Calculated properties

Task: estimate the PET-MAD-S 1.6 (machine-learned potential) result for aluminum substituting for zinc (Al$_{\mathrm{Zn}}$) in ordered LiZnAs$_{0.75}$P$_{0.25}$ [#215] (substitution level 1/8).
Answer: energy of substitution 0.24 eV

Q: What does SevenNet-l3i5 (machine-learned potential) give for P substituting for Se in Pb4S3Se [Pmmm] (1 in 4)?
A: The energy of substitution is 1.31 eV.

Task: estimate the PBE+D3(BJ) result for antimony substituting for tin (Sb$_{\mathrm{Sn}}$) in SnTiS$_4$ [#156] (substitution level 1/4) (remark: doubtful).
Answer: energy of substitution 1.02 eV

Task: estimate the MACE-MPA-0 (machine-learned potential) result for scandium substituting for titanium (Sc$_{\mathrm{Ti}}$) in TiSiC$_2$ [#160] (biaxially strained by -1% in the ordered crystal's own (0001) plane, 1 out of 16).
Answer: energy of substitution 0.41 eV

Q: What does PET-OMat-S (machine-learned potential) give for aluminum substituting for silicon (Al$_{\mathrm{Si}}$) in ordered ZrSn$_{0.5}$Si$_{0.5}$O$_4$ [#119] (substitution level 1/4)?
A: The energy of substitution is 1.60 eV.

Task: estimate the PBE+D3(BJ) result for Ga substituting for Pt (next to 3 Se and 3 Te) in a sheet of Pt2SSe2Te (1 in 8).
Answer: energy of substitution -0.10 eV

Q: What does DFT (PBE) give for a substitutional bismuth impurity (Bi$_{\mathrm{Te}}$) in Te (tellurium) [#152] (substitution level 1/27)?
A: The energy of substitution is -0.13 eV.

Q: What does DFT-LDA give for iron substituting for aluminum (Fe$_{\mathrm{Al}}$) in ordered In$_{0.75}$Al$_{0.25}$P [#160] (substitution level 1/4) (remark: doubtful)?
A: The energy of substitution is 2.66 eV.

Task: estimate the PET-OMat-S (machine-learned potential) result for zirconium substituting for titanium (Zr$_{\mathrm{Ti}}$) in TiSi (titanium monosilicide) [#65] (doped at 1 in 16, biaxially strained by +1.2% in the (100) plane).
Answer: energy of substitution 0.21 eV

Q: What does DFT (PBE) give for Ge substituting for Al (next to 8 Al, 3 Hf and 1 Nb) in HfNbAl6 [C2/m] (1 in 18)?
A: The energy of substitution is 0.14 eV.

Task: estimate the DFT (PBEsol) result for antimony substituting for germanium (Sb$_{\mathrm{Ge}}$) (site 4 of 5) in Ge$_5$Si$_9$ [#160] (substitution level 1/15).
Answer: energy of substitution 1.07 eV

Task: estimate the DFT (PBEsol) result for sulfur substituting for carbon (S$_{\mathrm{C}}$) (next to 1 Hf, 2 Nb and 3 Ta) in NbTa$_2$Hf$_2$C$_5$ [#12] (substitution level 1/15).
Answer: energy of substitution 0.47 eV